DFT results

hydrogen bromide phase III in Cmc2_1, at p = 1.5 GPa
functional: optB86b-vdW
lowest ω_opt(Γ) (< 0 if imaginary): 59.83 1/cm

La4Ti3O12 in R-3, -1.2% biaxial strain in the (11-20) plane
functional: DFT (r2SCAN)
elastic strain energy: 3.434 meV/atom
avg. in-plane stress (+ = tension): -3.807 GPa